| formula | space group | system | theory | remark | result |
|---|---|---|---|---|---|
| cubic HfN | Fm-3m, no. 225 | Os_i | optB86b-vdW on r2SCAN geometries | not checked against measurements; it pushes an atom of N off its site | heat of solution of Os from bulk osmium 10.47 eV |
| GaAs (F-43m) with F on 6.25% of the As sites (1.4×10²¹ cm⁻³) | - | ordered uncharged dopants of point symmetry mm2, r2SCAN-optimized lattice of the undoped material, spin-orbit effects ignored | LAK on r2SCAN geometries | not checked against measurements; the host is distorted throughout the cell; other states lie between the host-like edges | calculated energy gap change due to doping, between the band edges of host character 0.236 eV |
| unsupported (101) nanosheet comprising 8 cationic layers of orthorhombic Pca21-Hf0.5Zr0.5O2 | - | c polar axis, Hf and Zr ordered in alternate planes, -3% biaxial in-plane strain, 1 pairs of OH⁻ (positive face) and H⁺ (negative face) per 35 Å² cell | r2SCAN+rVV10 | not checked against measurements; the bare film is only metastable; sensitive to the arrangement of H | ionisation energy change ΔIE from the bare film (bulk band-edge reference, two-face average) -0.41 eV |
| single Ru adatom at an A step (with a square microfacet) of Au(111) | - | - | DFT (PBEsol) | the adatom is metastable, as it's lower once it enters or rearranges the surface | E(step foot) − E(terrace) -1.220 eV |
| the first intermediate in the aqueous cleavage of the Ge-Si bond of Ge(SiH3)(OH)2-SiH3 (a cluster model of SiGe) by OH⁻ | - | 2 further explicit waters, etchant at 1 mol/L, associative path; at this point: adduct | ωB97M-V/SMD//B3LYP-D4 | - | Ge–Si(leaving group) Wiberg bond index 0.93; charge of the central Ge in Knizia's intrinsic atomic orbital scheme 0.88 e; q_IAO(leaving Si) 0.38 e |
| amorphous mixed oxide of indium, gallium and zinc in the atomic proportions 2:1:2 | - | Zn atom (bonded to 4 O; 3.80 Å from the defect) at an O vacancy (charge 0; the missing O was bonded to 2 Ga and 1 Zn; nearest metals Ga at 1.3 Å, Zn at 1.9 Å, Ga at 2.7 Å, Zn at 2.8 Å and In at 3.4 Å) | LAK on r2SCAN geometries | such values missed their lab check; a learned potential made the glass; includes a lasting rearrangement of the glass | ⁶⁷Zn quadrupolar coupling constant C_Q 29.0 MHz |
| alpha-Al2O3 | - | Ir_Al, charge +1, spin 1/2, about C3 symmetry, nucleus: O with 3 Al at 1.85 to 2.01 Å and 1 Ir at 1.97 Å, 1.97 Å from the atom with the most spin, mean of 3 alike | HSE06 hybrid DFT | - | principal component of A(¹⁷O) with the smallest absolute value 2.95 MHz; ¹⁷O A-tensor eigenvalue of intermediate magnitude 4.71 MHz; ¹⁷O HFC principal value Aii (greatest in magnitude) -24.6 MHz; core contribution to the ¹⁷O Fermi contact term 6.36 MHz |
| gaseous TiCl2Br | - | name: bromodichlorotitanium | binary-encounter-Bethe (BEB) theory on Hartree-Fock orbitals with an ωB97M-V threshold | not checked against measurements; its ionization threshold is unsure | total cross section for ionization by electron impact at 10 eV 0.0281 Å²; total cross section for ionization by electron impact at 12 eV 0.140 Å²; total cross section for ionization by electron impact at 15 eV 1.68 Å² |
| fluorinated wurtzite ZnO(10-10) slab, 11.9 F per nm² | - | surface O atom (bonded to 2 Zn, and to Si of the adsorbate; 1.5 Å below the adsorbate-free surface's top heavy atom) beside reacted SiHCl3 (split into Cl2HSi (on O) and Cl (on Zn)), adsorption density 0.75 nm⁻² | PBEsol ΔSCF on r2SCAN+rVV10 geometries | its lab check passed, but had no case like this; the surface is metastable, as it has a lower form; other products may be lower | O 1s binding energy (referenced to the vacuum level of the adsorbate-free surface, calibrated to one measured line) 538.63 eV; O 1s binding energy shift relative to the substrate peak 1.43 eV |
| the reaction CH3Cl* → CH3* + Cl* on Mo/Si-terminated tetragonal MoSi2(110) | - | - | optB88-vdW//rev-vdW-DF2 | not checked against measurements | reaction energy E_rxn, non-interacting separate adsorbates -1.18 eV |
| alpha-quartz GeO2 | P3121, no. 152 | Y_Ge, charge 0, spin 1/2, about C1 symmetry, nucleus: Ge with 4 O at 1.70 to 1.77 Å, 4.03 Å from the atom with the most spin | DD-PBE0 on HSE06 geometries | a lower, rearranged state exists; the isotropic part lacks core polarization | a_iso(⁷³Ge) 0.85 MHz; uniaxial part (A∥ − A_iso)/2 of the Ge-73 hyperfine tensor -0.06 MHz |
| gas-phase reaction Pt(CH2CHCH2)2 + CH3SH → Pt(CH2CHCH2)(CH3S) + CH3CHCH2 | - | - | ωB97M-V//ωB97X-D3(BJ) | - | κ_Eckart (highest TS, 100 °C) 2.4; κ_Eckart (highest TS, 200 °C) 1.8; κ_Eckart (highest TS, 300 °C) 1.5; κ_Eckart (highest TS, 400 °C) 1.4 |
| Ru(0001), with a quarter layer of O in hcp hollows (2×2) | - | C atom (in C13H17HfO; bonded to 3 H and C; 1.7 Å above the adsorbate-free surface's top heavy atom) of reacted Hf(MeCp)2Me(OMe) (split into C13H17HfO (on O) and CH3 (on Ru)), coverage 0.57 per nm² | RPBE ΔSCF on r2SCAN+rVV10 geometries | its lab check passed, but had no case like this; other products may be lower | C 1s binding energy (referenced to the Fermi level, calibrated to one measured line) 284.50 eV |
| gaseous MoCl4(NMe2) | - | name: tetrachloro(dimethylamido)molybdenum | G0W0@ωB97X-D3(BJ)//ωB97X-D3(BJ) | not checked against measurements | ionisation energy of occupied level 19, counted from the highest, degenerate levels grouped 21.5 eV; ionisation energy of occupied level 20, counted from the highest, degenerate levels grouped 24.2 eV; ionisation energy of occupied level 21, counted from the highest, degenerate levels grouped 24.2 eV; ionisation energy of occupied level 22, counted from the highest, degenerate levels grouped 24.8 eV; ionisation energy of occupied level 23, counted from the highest, degenerate levels grouped 29.1 eV |
| orthorhombic Sb2Se3 | Pnma, no. 62 | Sn_Sb, Wyckoff position 4c, coordinated by 5 Se at an average distance of 2.84 Å | HSE06 hybrid DFT | - | nearest-neighbour Sn–Se distance, charge state +1 2.52 Å; off-center displacement of Sn (charge state +1) 0.56 Å; nearest-neighbour Sn–Se distance, charge state -1 2.72 Å; off-center displacement of Sn (charge state -1) 0.22 Å |
| amorphous mixed oxide of indium, gallium and zinc in the atomic proportions 1:4:1 | - | Ga atom (bonded to 4 O at 1.78 to 1.87 Å) (the higher in coupling of 2 such), melt-quench model no. 5, without defects | HSE06 on r2SCAN geometries | such values missed their lab check; a learned potential made the glass | ⁷¹Ga C_Q -21.9 MHz |
| one oxygen atom introduced into the amorphous Ta39Al14N47 structure | - | mean over cells, equilibrium with ideal triplet O2 gas at half occupancy of the most stable site | r2SCAN meta-GGA | not checked against measurements; a most stable site has a host atom moved to another place, and a lower one may have been missed; the glass itself settled at a site, which makes this unsure; a learned potential made the glass | log10 gas pressure (bar, 25 °C) -149.0; log10 gas pressure (bar, 100 °C) -117.1; log10 gas pressure (bar, 400 °C) -60.6 |
| WZ AlN(0001) between (0001)-oriented ruthenium plates with no voltage across them | - | 8 cation planes thick, hcp Ru strained to fit the film, abrupt single-domain model, with 1/3 N removed for each outermost cation at its top interface, polarized toward the top interface | TASK on r2SCAN+rVV10 geometries | not checked against measurements | out-of-plane electric field in the film (negative when opposite to the polarization) -15.4 MV/cm |
| interstitial oxygen in amorphous gallium zinc oxide (Ga:Zn = 2:1) | - | at a site where it rests at charge 0 as a peroxide ion, with O bonded to Ga at 1.90 Å, and O bonded to Zn at 2.05 Å, Zn at 2.08 Å, Ga at 2.19 Å | HSE06 (relaxed in HSE06) | a learned potential made the glass; not checked against measurements, and a related check on crystals missed; the RPA puts such levels lower in energy; one site in one model; includes a lasting rearrangement of the glass | (0/2−) charge transition level below the CBM 1.31 eV |
| excess Zr atom in non-crystalline W2C | - | relaxed from the largest voids, site-averaged | PBEsol on r2SCAN geometries | the same calculation in r2SCAN missed its lab check; a learned potential made the glass; a lower path may be missing; other atoms move most in some hops; single hops understate the barrier to diffusion | energy barrier of the most facile single hop 3.14 eV |
| β-Ga2O3 | C2/m | K on Ga's site, octahedral Ga site, charge -2, no free-carrier scattering, 1e20 defects/cm³, axes b < c < a | PBEsol (partly with r2SCAN force constants) + T-matrix and Boltzmann transport | the same calculation in r2SCAN missed its lab check on dopants that give free carriers; the defect's scattering is probably a little low | lattice thermal conductivity κ_lat in the [100] direction at 300 K 10.0 W m⁻¹ K⁻¹; lattice thermal conductivity along the b axis at 300 K 16.2 W m⁻¹ K⁻¹; lattice thermal conductivity κL along c* at 300 K 13.2 W m⁻¹ K⁻¹ |
| monoclinic HfO2 | P21/c | Sc on Hf's site next to interstitial Cu, net spin 0 μB at charge +2 and 1 μB at charge +1 | HSE06 + one-dimensional multiphonon theory | the host also self-traps holes; such values missed their lab check badly, and real capture can be far faster | direct MPE hole capture cross section at 300 K (initial charge +1) 2e-17 cm²; direct MPE hole capture cross section at 150 K (initial charge +1) 3e-18 cm²; direct MPE hole capture cross section at 450 K (initial charge +1) 4.2e-17 cm²; nonradiative hole capture coefficient at 300 K, direct multiphonon emission, for a centre initially in charge state +1 1.3e-10 cm³/s; activation energy of the hole capture cross section near 300 K for charge state +1 0.06 eV |
| thermal ALD of ZrAl3 on Al-terminated D023-ZrAl3(110) from Zr(N(CH3)2)3Cp, then Al(CH3)3, then H2 | - | doses: 10 Pa for 2 s then 100 Pa for 10 s then 100 Pa for 10 s, with 5 s purges | a mean-field microkinetic model on RPBE//rev-vdW-DF2 (worse than guessing on published processes) | this model missed its lab check; the model has no sink for the precursor's carbon, so any that stays limits growth; no growth of ZrAl3, with solid ZrC favoured; that may be false, as this functional puts deposition too far uphill; the co-reactant alone keeps depositing its own metal | net GPC (Al, 300 °C) 0.00 atoms/nm²; net GPC (Zr, 300 °C) 0.00 atoms/nm² |
| R-type (parallel) bilayer GaSe with the stacking sequence AbbA BccB | - | +2% in-plane biaxial strain, sites labeled bottom to top, uppercase for anions and lowercase for cations | optB86b-vdW | not checked against measurements | VBM energy with the top-side vacuum level set to zero -5.579 eV; conduction band minimum relative to the top vacuum level -4.540 eV |